Computed values

With r²SCAN+rVV10, we obtain for Cs2PbHgI6 (space group I4/m) an enthalpy of formation of -1.03 eV per atom.
Calculations on antimony(III) iodide (space group R-3c) with r²SCAN+rVV10 yield a crystal density of 5.21 g/cm³, an energy relative to competing phases of 62 meV/atom and an E_coh of 2.09 eV per atom. As measured, SbI3 (R-3) has a cohesive energy of 1.73 eV per atom (heats of formation). As measured, SbI3 (hexagonal, R-3) has a density of 4.85 g/cm³ (297 K).
Calculations on Cd1 Ge2 O6 Zn1 (space group P21/c) with r2SCAN yield a net magnetic moment μ of 0.00 μB per atom.
Calculations on C4 Cu1 N3 (space group Cc) with r²SCAN, of the electrons alone, at long wavelengths yield a refraction index of 1.724 and a linear birefringence of 0.491.
Calculations on Bi2 Hg1 Pb2 Te5 (space group R-3m) with r²SCAN+rVV10 yield a cell volume per atom of 33.6 Å³/atom.
With r²SCAN, of the electrons alone, at long wavelengths, we obtain for Ba13Sn8Si6As22 (space group I-42m) a linear birefringence of 0.163 and a refraction index of 3.295.
With Boltzmann equation in r²SCAN, we obtain for anatase titania (space group I41/amd) a r²SCAN-calculated mean κph at room temperature of 9.9 W/m-K. Experimentally, TiO2 (anatase, I41/amd) has a thermal conductivity of 5.7 W/(m K) (300 nm polycrystalline sputtered film, through-thickness, electrical conductivity below 3 S/m, pulsed light heating thermoreflectance).
Calculations on C1 Ca2 I2 N2 (space group C2/m) with r²SCAN+rVV10 yield a low-frequency dielectric constant of 6.3.
With r2SCAN, we obtain for niobium dioxide fluoride (space group P4/mmm) a high-frequency dielectric constant of 4.94.
Calculations on As2 In4 Se3 (space group P1) with r2SCAN yield an enthalpy of formation of -0.56 eV per atom.
With r2SCAN, we obtain for EuHfZr2N4 (space group R3m) a crystal density of 9.19 g/cm³, an energy relative to competing phases of 6 meV/atom, an E_coh of 6.73 eV per atom and a DOS(EF) of 0.29 per eV per atom.
Calculations on Cd3ZnSe4 (space group P-43m) with the Wannier-Mott model (on r²SCAN's masses and permittivity) yield a Wannier-Mott exciton radius of 47.4 Å and an Eb (Wannier-Mott) of 0.023 eV.